Simulation summary

formula	space group	method	remark	result
NiBa$_4$SbO$_8$	#65	r²SCAN+U	-	hole mass (along a) 1.9 m_e; hole mass (along c) 2.9 m_e; hole mass (along b) 14 m_e
Ni$_3$CuK$_4$F$_{12}$	#229	r²SCAN+U	-	effective density of valence states at 300 K 5e+20 per cm³; distance to the next valence band of its spin 1.06 eV; distance to the valence top of the other spin 0.46 eV
Al$_6$Ga$_{12}$Cr	#2	DFT (r2SCAN)	-	formation energy 0.1 eV per atom
Mn2Co4Sn2C	I4/mmm	DFT (r2SCAN)	-	theoretical band gap 0.0 eV
Sn$_4$AuPt$_3$Sr$_2$	#115	DFT (r2SCAN)	-	permittivity at 633 nm (ε1) -9.9; permittivity at 633 nm (ε2) 17
BiFr$_3$O$_4$	#2	r²SCAN+rVV10	-	mean Bader basin volume (Fr) 38.2 Å³; mean Bader basin volume (Bi) 15.5 Å³; mean Bader basin volume (O) 17.3 Å³
Sc$_2$Cs$_3$Br$_9$	#194	r²SCAN+rVV10	-	volume 34 Å³ per atom
AuCo$_2$Y$_6$	#71	DFT (r2SCAN)	-	net magnetic moment 0.0 μB per atom
In$_2$HgTe$_2$	#11	r²SCAN+rVV10	elastically unstable	density 7.55 g/cm³
AlAu$_6$Sr	#166	DFT (r2SCAN)	-	mean interband ε2 from 800 to 2500 nm 36
GaBa$_2$AsO	#11	hybrid DFT (HSE06)	-	theoretical band gap 0.3 eV
C$_{16}$H$_8$BrClF$_3$NO	#2	hybrid DFT (HSE06)	-	theoretical band gap 3.1 eV